Computed values

Compound; Space group; Method; V/N [Å3/atom]
K4BaO3; Imm2, no. 44; hybrid DFT (HSE06); 24.0
Fe3CoN; Pm-3m, no. 221; DFT (PBE); 10.7